Simulation summary

We ran r2SCAN+rVV10 on a (001)-oriented surface of ordered InSb₀.₅As₀.₅ in P2₁2₁2₁ and found that its surface energy γ is 0.44 J/m^2.